Computed values

With r2SCAN+D3(BJ), we obtain for C6H4INO in P2_1 a calculated Eg^dir of 0.901 eV. Calculations on PbSrBiSbO6 in F-43m with HSE06 yield a calculated band-gap energy of 2.22 eV. Calculations on vanadium(II) sulfide in P6_3mc (spins parallel) with WC yield an average DOS within approximately ±0.4 eV of the Fermi level of 0.840 states/eV per atom, a DOS spin polarization near EF of -4.04 % and a maximum spin magnetic moment on a single atom of 1.823 μB. With PBEsol, we obtain for ScMnAsO in P4/nmm (spins up-up-down-down) a maximum spin magnetic moment on a single atom of 2.090 μB and an average DOS within approximately ±0.4 eV of the Fermi level of 0.474 states/eV per atom.